Compound & System & Theory & Remark & Result \\
\hline
amorphous multicomponent oxide with In, Ga and Zn cations in a mole ratio of 1:1:2 & O atom (bonded to 1 Ga and 2 Zn; 3.73 Å from the defect) at an O vacancy holding two H (charge +2; as one H on metal and a hydroxyl; the missing O was bonded to 3 In and 1 Zn; nearest metals Zn at 1.9 Å, In at 2.0 Å, In at 2.3 Å, In at 2.9 Å and Zn at 3.7 Å) & r²SCAN & not checked against measurements; a learned potential made the glass; without the cell's charged background, about 0.2 eV higher per unit of positive charge; with the core hole its sign may differ & O 1s XPS binding energy shift (initial-state approximation) referenced to the mean of all O sites in the defect-free film -0.26 eV; initial-state contribution to the O 1s binding energy shift, referenced to the same atom with no defect present 0.08 eV \\
oxygen vacancy near the Si$_{4}$O$_{5}$N$_{2}$/Si(001) interface & 2-coordinated site (all Si) in amorphous Si$_{4}$O$_{5}$N$_{2}$, 3.4 Å away from interface 2 & HSE06 & one site in one model; one charge is only metastable; this method missed its lab check & E$_{t}$ − E$_{v}$ (+1/0), a-Si$_{4}$O$_{5}$N$_{2}$ 1.13 eV; conduction band minimum of amorphous Si$_{4}$O$_{5}$N$_{2}$ minus the (+1/0) charge transition level 4.87 eV \\
gaseous bis(1-dimethylamino-2-propoxo)nickel (Ni(dmap)2) & Ni atom (bonded to 2 O and 2 N), free molecule & r2SCAN ΔSCF on r2SCAN+rVV10 geometries & its lab check passed, but lacked some of these elements; its calibration, in a metal, may not carry over; functionals disagree widely; less sure for a transition metal in a compound & Ni 2p3/2 XPS binding energy on the vacuum scale with single-line experimental calibration 859.04 eV \\
a 5-layer stack of BN in Ab Ca Bc Cb Ba stacking & sites lettered from the bottom, anions in capitals & LDA & not checked against measurements & ⟨φ⟩_2 − ⟨φ⟩_1 (layer averages of the electrostatic potential at the atoms, numbered from the lowest layer) -131.3 mV; ⟨φ⟩_3 − ⟨φ⟩_2 (layer averages of the electrostatic potential at the atoms, numbered from the lowest layer) -145.4 mV; ⟨φ⟩_4 − ⟨φ⟩_3 (layer averages of the electrostatic potential at the atoms, numbered from the lowest layer) 0.1 mV; ⟨φ⟩_5 − ⟨φ⟩_4 (layer averages of the electrostatic potential at the atoms, numbered from the lowest layer) 129.0 mV \\